r2SCAN+D3(BJ) run on tetragonal ordered SrHf₀.₅Zr₀.₅O₃ [I4/m], N substituting for O (2-fold site), on 1 of 18 sublattice sites finished: computed widest band gap in the vicinity of the Fermi level = 3.209 eV, computed HOMO-LUMO energy gap ΔEHL = 0.000 eV
DFT-PBEsol run on LuGaO3 [P63cm], Sn substituting for Lu (site 1 of 2), 1 in 6 finished: computed widest band gap in the vicinity of the Fermi level = 2.099 eV, computed HOMO-LUMO energy gap ΔEHL = 0.000 eV
PBE+D4 run on rhombohedral ordered In₀.₅Al₀.₅N [R3m], neutral Al vacancy, simulation box of 28 atoms finished: computed widest band gap in the vicinity of the Fermi level = 0.603 eV, computed HOMO-LUMO energy gap ΔEHL = 0.035 eV; vs expt.: In0.5Al0.5N (alloy, wurtzite, P63mc): optical gap 2.56 eV (film, sputtered on sapphire, degenerate n-type 10^20-10^21 cm-3, Burstein-Moss shifted)
DFT-PBE run on MgCd2S2Se [Cm], Br substituting for S (next to 3 Cd and 1 Mg), under -2.4% of biaxial strain in the (11-20) plane (on the ordered crystal's own axes), 1 in 8 finished: computed widest band gap in the vicinity of the Fermi level = 1.046 eV, computed HOMO-LUMO energy gap ΔEHL = 0.000 eV